First-principles data

SnV3CGe3 in P3m1, trigonal (constrained to the SnSi3CGe3 lattice) was studied in r2SCAN meta-GGA (remark: without LO-TO splitting), where its highest Γ-point phonon frequency equals 736 cm^-1. Ga4NAs3 in Pmm2, orthorhombic was studied in GFN1-xTB (tight binding), where its atomic volume equals 20.7 Å³/atom.